PBE run on HfSiO4 in #216 finished: density = 3.193 g/cm³, mean distance to the nearest neighbour = 1.684 Å, lattice constant a = 8.256 Å, mean distance from the Hf site to its 4 nearest neighbours = 1.942 Å; vs expt.: HfSiO4 (tetragonal, I41/amd): density = 7 g/cm³ (298 K)
PBE run on WZrFe2O8 in #38 (remark: not the ground state) finished: magnetic moment = 0.83 μB per atom
EAM (force field) run on TiCu in R-3m (remark: doubtful: it relaxed to a cell whose proportions differ from the given one's by over 8%) finished: shear modulus (Hill average) = 29.02 GPa, Young's modulus (Hill average) = 78.64 GPa, energy relative to the P-6m2 structure = 7.71 meV/atom; vs expt.: TiCu (amorphous): Young's modulus = 98.1 GPa
LDA run on ordered InSe0.5S0.5, 2D sheet finished: electron effective mass = 0.20 electron masses
r2SCAN+rVV10 run on 2H-WSe2, -3% (0001) biaxial strain finished: energy relative to the unstrained cell = 30.02 meV/atom, mean in-plane stress, positive in tension = -8.097 GPa
HSE06@PBE run on α-Sn2P2O7 finished: calculated smallest direct gap = 4.339 eV
PBE run on GaIn2ScO6 in #146 finished: lattice constant a = 5.381 Å, lattice constant c = 14.40 Å, density = 6.072 g/cm³, mean distance to the nearest neighbour = 2.050 Å, shortest distance from Ga to its first shell of neighbours = 1.986 Å, longest distance from Ga to its first shell of neighbours = 2.123 Å
optB88-vdW run on ordered BaZr0.5Ti0.5O3 in #123, +2% [001] uniaxial strain, lateral dimensions fixed finished: calculated smallest direct gap = 2.242 eV
PBE run on GaNi2Sb in #31, +1.2% (001) biaxial strain finished: calculated band gap = 0.00 eV
SevenNet-l3i5 (machine-learned potential) run on HfTi3Si8 in C222 finished: formation energy = -0.57 eV per atom
LDA run on RbInCuN2 in P-4m2 finished: magnetic moment = 0.18 μB per atom
rev-vdW-DF2 run on 1T-HfSe2 finished: shear modulus (Hill average) = 25.79 GPa, Young's modulus (Hill average) = 62.86 GPa, elastic constant C11 = 126.4 GPa, elastic constant C12 = 25.93 GPa, elastic constant C13 = 10.48 GPa
r2SCAN run on V2Ta4SrO16 in #38 finished: largest spin moment on one atom = 0.000 μB
PBEsol run on CuAgCo2 in #160, +2% (0001) biaxial strain finished: magnetic moment = 0.82 μB per atom
PBEsol run on ordered BaHf0.5Zr0.5O3 in #123 finished: lattice constant a = 4.164 Å, lattice constant c = 8.330 Å, density = 7.363 g/cm³, mean distance to the nearest neighbour = 2.249 Å
r2SCAN run on VPt2Si3 in Pmc21, +1% biaxial strain in the (001) plane finished: density of states within about 0.4 eV of the Fermi level = 0.316 states/eV per atom, energy relative to the unstrained cell = 3.311 meV/atom, mean in-plane stress, positive in tension = 3.609 GPa
HSE06 run on TiAl2BaO6 in #123 finished: calculated smallest direct gap = 1.767 eV
PBEsol run on ordered In0.2Ga0.8N in #160, +3% biaxial (0001) strain at constant perpendicular cell length finished: hole mass (harmonic mean over directions) = 0.277 m_e, energy relative to the unstrained cell = 25.82 meV/atom, mean in-plane stress, positive in tension = 10.40 GPa
PBE+D2 run on TiMnCl6, 2D sheet, -2.4% in-plane biaxial strain finished: electron affinity = 5.51 eV
MEAM (force field) run on NiPd in #187, -1.5% (10-10) biaxial strain finished: energy relative to the unstrained cell = 5.544 meV/atom, mean in-plane stress, positive in tension = -4.569 GPa
PBEsol run on SnNF in F-43m (remark: doubtful) finished: volume = 11.9 Å³ per atom
MACE-MPA-0 (machine-learned potential) run on Ta2LuLaO8 in #5, -3.6% biaxial (100) strain at constant perpendicular cell length finished: energy relative to the unstrained cell = 38.85 meV/atom, mean in-plane stress, positive in tension = -14.68 GPa
PBEsol run on CaSc2Sn2 in P4mm, at 4 GPa finished: calculated band gap = 0.00 eV
PBEsol run on ordered ZnGa0.5Al1.5O4 in #166 finished: electron effective mass = 0.31 electron masses
PBE run on ordered Si0.5Ge0.25Sn0.25 in #156, uniaxial strain ε = -1.5% along [11-20] finished: density of states within about 0.2 eV of the Fermi level = 0.060 states/eV per atom
PBE run on rock-salt TiN in Fm-3m, -1% uniaxial strain along [001] finished: density = 5.397 g/cm³, mean distance to the nearest neighbour = 2.103 Å, shortest distance from N to its first shell of neighbours = 2.103 Å, longest distance from N to its first shell of neighbours = 2.128 Å, mean transverse strain = 0.190 %; vs expt.: unstrained TiN (cubic, Fm-3m): density = 5.44 g/cm³ (theoretical density)
PBEsol run on ordered NaMnAs0.5Sb0.5 in #99, uniaxial strain ε = +1.2% along [110] finished: lattice constant a = 4.184 Å, lattice constant c = 7.217 Å, density = 4.635 g/cm³, mean distance to the nearest neighbour = 2.735 Å, shortest distance from Na to its first shell of neighbours = 3.102 Å, longest distance from Na to its first shell of neighbours = 3.661 Å
PBEsol run on ScInN2 in C2/m, +1.6% biaxial strain in the (001) plane finished: volume = 12.2 Å³ per atom
AM05 run on Cd2Al in #139, in the unit cell of AlAu2 finished: density of states within about 0.2 eV of the Fermi level = 0.364 states/eV per atom
PBE run on BaSrHf2O6 in Pmm2, +3.6% uniaxial strain along [001], other dimensions held (remark: doubtful) finished: energy relative to the unstrained cell = 13.74 meV/atom
PBE run on ScN in #186, in the unit cell of GaN finished: mean distance to the nearest neighbour = 1.963 Å, mean distance from the Sc site to its 4 nearest neighbours = 1.971 Å
PBE run on TaAlSr4O8 in #12 finished: volume = 14.0 Å³ per atom